DFT results

Formula  Space group  System  Functional  Remark  Result
CaOsBr6  C2/m  -  r2SCAN+rVV10  -  E(VB) − E(VB−1) in the spin channel of the valence-band maximum 0.41 eV
Ba3Ru4Ga4  I-43m  -  DFT-r2SCAN  metallic, and in good metals electrons carry most of the heat  ratio of bulk modulus to shear modulus 2.71; longitudinal speed of sound 3.80 km s⁻¹; v_t 1.89 km s⁻¹; average speed of sound 2.12 km s⁻¹; characteristic Debye temperature Θ 223 K; minimum lattice thermal conductivity κ_min 0.53 W/mK
gold titanium nitride AuTi4N3  P6_3/mmc  -  DFT-r2SCAN  -  DOS at E_F with SOC 0.33 per eV per atom
Y3RuIr2  P-3m1  99Ru Mössbauer spectrum  DFT-r2SCAN  -  ruthenium isomer shift referenced to metallic ruthenium -0.30 mm/s; nuclear quadrupole coupling constant of ruthenium -0.01 mm/s; Ru-site V_zz -0.07 ×10²¹ V/m²; quadrupole asymmetry parameter for ruthenium 0.00